Calculated properties

| formula | symmetry | system | functional | vacuum work function [eV] |
|---|---|---|---|---|
| rhombohedral ScInO | R-3m | (10-11) surface, 11.8 Å thin film | GAM | 3.4 |
| tetragonal Ta2Mo3 | P4/mmm | (001) surface, 8.0 Å thin film | HSE12s | 3.7 |
| La3Pt4Ge2 | C2/m | (001) surface, 16.5 Å film | r²SCAN+SOC | 3.6 |
| cubic TiV2Ir | F-43m | (110) surface, 8.5 Å thin film | r²SCAN+D3(BJ)-ATM+SOC | 4.6 |